DFT results

- rhombohedral B4C (R-3m), neutral B vacancy, site 18h at 0.17 0.83 0.14, B-rich: DFT (r2SCAN) defect formation enthalpy ΔHf 4.66 eV
- 4H-tin disulfide, sulfur on the tin site: r2SCAN+rVV10 with HSE06 band edges (remark: further charges may be stable) ε(1+/0) − Ev 0.30 eV, Ec − ε(1+/0) 1.85 eV
- AlGaSr2Se5 (Cmc2_1), magnesium-for-aluminum substitution: r2SCAN+rVV10 with HSE06 band edges (remark: further charges may be stable) spectral width of the emission at T = 300 K (e⁻ capture, initial q = 0) 0.46 eV
- chalcopyrite-type zinc germanium phosphide, phosphorus on the zinc site, growth conditions giving the lowest defect formation energy: r2SCAN with HSE06 band edges ΔEf(q = -3) with the Fermi energy at the VBM 7.61 eV
- hexagonal GaYO3 (P6_3cm), (10-10) facet, outermost layer O, subsurface YGaO, O and GaYO3, from the bulk band edges: DFT (r2SCAN) electron affinity 2.16 eV
- W3V5O20 (P1), neutral oxygen vacancy defect, Wyckoff 1a, (x, y, z) = (0.41, 0.01, 0.99), O-rich chemical potentials: r2SCAN+U change in net magnetic moment 2 Bohr magnetons
- GaZn2Pt (P6_3/mmc), (10-10) facet, outermost layer a half-occupied layer of Ga, subsurface PtZn2: DFT (r2SCAN) work function Φ 4.28 eV
- corundum (aluminum oxide), oxygen self-interstitial adjacent to a chlorine-for-oxygen substitution: PBE0 (remark: at or just beyond a band edge in HSE06) ε(1-/3-) − Ev 8.63 eV, Ec − ε(1-/3-) 0.23 eV